formula & symmetry & method & mean atoms-in-molecules (AIM) charge on Sc [e] & mean atoms-in-molecules (AIM) charge on Ga [e] \\
\hline
Sc3Ga2 & I4/mcm & r2SCAN & 1.42 & -2.13 \\